Within HSE06, an Ir(Al) center in corundum (alumina) (charge -3, spin 1/2, about C1 symmetry, nucleus: O with 4 Al at 1.79 to 2.08 Å, 2.84 Å from the atom with the most spin) (remark: this charge is never the stable one) is found to have an isotropic ¹⁷O hyperfine coupling a of -8.37 MHz, an axial ¹⁷O hyperfine coupling b (A∥ = a + 2b) of -2.15 MHz, a quadrupole coupling eQVzz/h of ¹⁷O of 2.87 MHz, a field-gradient asymmetry η of 0.69, a net spin on the atom (in its Voronoi cell) of 0.010 electrons and a net s spin on the atom (in its PAW sphere) of 0.001 electrons. The (Liᵢ–Sn(Hf)) defect complex in monoclinic hafnium oxide [P2₁/c, #14] (charge 0, spin 1/2, about C1 symmetry, nucleus: O with 3 Hf at 2.11 to 2.24 Å and 1 Sn at 2.20 Å, 2.2 Å from the atom with the most spin) was studied in r2SCAN on HSE06 geometries (remark: this charge is never the stable one; in a test radical the isotropic part was over 25% off the all-electron value), where its isotropic ¹⁷O hyperfine coupling a equals -66.9 MHz and its axial ¹⁷O hyperfine coupling b (A∥ = a + 2b) equals -7.52 MHz. The (W(Hf)–F(O)) defect complex in HZO [Pc, #7] (polar orthorhombic phase, Hf and Zr in alternate (001) planes, charge 0, spin 3/2, on the O site with 2 Hf and 1 Zr at a mean 2.11 Å, about C1 symmetry, nucleus: O with 2 Zr at 2.12 to 2.25 Å, 1 W at 2.16 Å and 1 Hf at 2.23 Å, 2.16 Å from the atom with the most spin) was studied in HSE06, where its isotropic ¹⁷O hyperfine coupling a equals -2.64 MHz, its axial ¹⁷O hyperfine coupling b (A∥ = a + 2b) equals 1.67 MHz, its quadrupole coupling eQVzz/h of ¹⁷O equals -1.53 MHz, its field-gradient asymmetry η equals 0.69, its net spin on the atom (in its Voronoi cell) equals 0.081 electrons and its net s spin on the atom (in its PAW sphere) equals 0.001 electrons. A Tc(Zr) center in monoclinic zirconia (charge +1, spin 1, about C1 symmetry, nucleus: O with 1 Tc at 2.13 Å, 3 Zr at 2.20 to 2.31 Å and 1 O at 2.42 Å, 2.13 Å from the atom with the most spin) was studied in PBEsol on HSE06 geometries, where its isotropic ¹⁷O hyperfine coupling a equals 0.67 MHz, its axial ¹⁷O hyperfine coupling b (A∥ = a + 2b) equals 2.44 MHz, its quadrupole coupling eQVzz/h of ¹⁷O equals -3.91 MHz and its net spin on the atom (in its Voronoi cell) equals 0.013 electrons.